According to DFT (r2SCAN), Yb₂Au [Pnma] has an unscreened Drude plasma energy of 2.32 eV, an unscreened plasma energy (minimum over polarisation directions) of 1.88 eV, a lowest plasmon energy ħω_pl of 4.04 eV, a transparency window width above the plasmon energy of 0.00 eV, a plasmonic figure of merit −ε′/ε″ at 633 nm of 0.24 and a fraction of incident sunlight absorbed by an opaque specimen of 39 %.
According to DFT (r2SCAN), Mn₂TiSi [Fm-3m] has an unscreened Drude plasma energy of 3.19 eV, a lowest plasmon energy ħω_pl of 21.08 eV, a fraction of incident sunlight absorbed by an opaque specimen of 49 %, a visible light transmittance of a 10 nm film of 16 % and an average imaginary part of the interband relative permittivity (800–2500 nm) of 18.
According to DFT (r2SCAN), Nb₃SiN [Cmcm] has an unscreened Drude plasma energy of 3.48 eV, an unscreened plasma energy (minimum over polarisation directions) of 2.38 eV, a lowest plasmon energy ħω_pl of 20.46 eV, a fraction of incident sunlight absorbed by an opaque specimen of 39 %, a visible light transmittance of a 10 nm film of 18 % and a spectral width of the indefinite-permittivity range of 0.00 eV.
At the DFT (r2SCAN) level, PdZn₄ [Cmmm] shows an unscreened Drude plasma energy of 7.84 eV, an unscreened plasma energy (minimum over polarisation directions) of 7.26 eV, a lowest plasmon energy ħω_pl of 13.01 eV, a plasmonic figure of merit −ε′/ε″ at 633 nm of 0.64, a fraction of incident sunlight absorbed by an opaque specimen of 26 % and a visible light transmittance of a 10 nm film of 20 %.